r2SCAN molecular dynamics run on fluorinated monoclinic HfO2(001) with 7.6 bridging F per nm², then modified by replacing O with 2 F at 0.9 per nm², recoil ejection of HfF from the surface, kick along the outward normal to the group HfF as a whole with ligands that it shared with its neighbours, which has 5 Hf-O, 1 Hf-F and 1 F-Hf bonds to the surface and whose Hf lies 2.23 Å below the highest atom, 1.06 nm² cell at 0 K, one trajectory after a recoil of 27.05 eV, the departing fragment being the kicked atoms with any ligands that hung on them, less any that have broken away finished: normal kinetic energy of the departing fragment at 10.11 fs = 24.66 eV, normal kinetic energy of the departing fragment at 21.42 fs = 20.67 eV, normal kinetic energy of the departing fragment at 33.62 fs = 17.93 eV, normal kinetic energy of the departing fragment at 45.36 fs = 15.96 eV, normal kinetic energy of the departing fragment at 58.73 fs = 13.82 eV, normal kinetic energy of the departing fragment at 72.89 fs = 11.58 eV